Computed values

1. diamond cubic Si in Fd-3m, defect pair of a Te substitutional and an Au substitutional, charge 0, spin 1/2, about Cs symmetry, nucleus: Te with 3 Si at 2.56 to 2.57 Å and 1 Au at 2.75 Å, part of the defect, 2.75 Å from the atom with the most spin: HSE06 (remark: the isotropic part lacks core polarization; in a test radical the isotropic part was over 25% off the all-electron value) principal component of the ¹²⁵Te A tensor smallest in absolute value 68.4 MHz, second-largest-magnitude principal hyperfine constant of ¹²⁵Te 69.1 MHz, largest-magnitude principal value of the ¹²⁵Te hyperfine tensor 75.6 MHz